Computed values

BiSSbSe2 (space group Pnma) by r²SCAN+rVV10 → calculated density 6.34 g cm⁻³, energy relative to the most stable decomposition products 7 meV atom⁻¹, cohesive energy (E_coh) 3.13 eV atom⁻¹
cubic lanthanum dihydride by r2SCAN → maximum zone-center phonon frequency without the nonanalytic correction 962 cm-1, lowest optical phonon frequency 808 cm-1, in-phase vibration frequency of H and its periodic replicas 886 cm-1
BIr3Rh (space group P3m1), compare: mixture by PBE against the same mixture → formation energy from competing phases (GGA-PBE) 61 meV atom⁻¹
GaPt3 (space group P4/mbm) by r2SCAN → logarithmic moment ω_log of the Eliashberg spectral function at the r2SCAN level 10.2 meV, r2SCAN London penetration depth λ_L in the clean limit 64 nm, clean-limit coherence length (r2SCAN) 3063 nm, twice the first moment of the Eliashberg function α²F(ω) in r2SCAN 56 meV², superconducting thermodynamic critical field B_c at T = 0 K 1 mT
N3NbTh (space group R3m) by r2SCAN → magnetic moment 0.00 μB per atom
strontium thiocyanate (space group P-4m2) by r2SCAN → magnetic moment 0.00 μB per atom
Al5Pt3Si (space group Imm2) by PBEsol → magnetic moment 0.00 μB per atom
HgBe2S3 (space group Cmc21) by HSE06 → magnetic moment 0.00 μB per atom
ZnUO4 (space group R-3m) by r²SCAN+D4 → calculated density 8.80 g cm⁻³, energy relative to the most stable decomposition products 82 meV atom⁻¹
B6Na5O12Rb (space group C2) by r2SCAN → high-frequency relative permittivity 2.36, lowest optical phonon frequency 17 cm-1, highest optical phonon frequency for q → 0 including the nonanalytic term 1574 cm-1
IrGeP (space group Pmn21) by r²SCAN, of the electrons alone, at long wavelengths → birefringence Δn 0.695, optical index n 4.426
ordered LaOBr0.25Cl0.75 (space group P4mm) by HSE06 → calculated direct band gap 5.55 eV